Task: estimate the LDA result for ordered Pt₂Ge₀.₅Si₀.₅ (P4mm, tetragonal).
Answer: volume 15.1 Å3/atom